Computed values

The etch reaction YF3(s) + 2 H(Me2amd)(g) → YF(Me2amd)2(g) + 2 HF(g) (Me2amd = N,N'-dimethylacetamidinate) of bulk YF3 (space group Pnma) was studied in ωB97M-V//r2SCAN+rVV10 (remark: only r2SCAN+rVV10 has a lab check's verdict), where its overall reaction energy per atom removed equals 5.20 eV.